Simulation summary

ZrC in Fm-3m, dissolved Co, rich limits set by the pure elements or spontaneous vacancies, ignoring other compounds; optB86b-vdW on r²SCAN geometries (remark: the same calculation in r2SCAN missed its lab check; this route is in doubt); equilibrium activation energy Q for diffusion via Zr vacancies in the Zr-rich limit, measured from its lowest-energy site: 11.09 eV; activation energy for Zr-vacancy-mediated diffusion at equilibrium under C-rich conditions, referenced to the most stable site: 8.35 eV